HSE06, on r²SCAN+rVV10's cells predicts that cubic rubidium germanium trichloride has a HSE06 bandgap pressure coefficient dE_g/dP of -214.0 meV per GPa. HSE06, on PBEsol's cells gives tetragonal Rb2Cd2Br5Cl in P4/m, tetragonal a HSE06 bandgap pressure coefficient dE_g/dP of 125.2 meV per GPa. HSE06, on r²SCAN's cells gives AgAuF4 in I4/mcm a HSE06 bandgap pressure coefficient dE_g/dP of -99.7 meV per GPa. HSE06, on r²SCAN's cells predicts that monoclinic Te3O8 in C2, monoclinic has a HSE06 bandgap pressure coefficient dE_g/dP of 86.8 meV per GPa.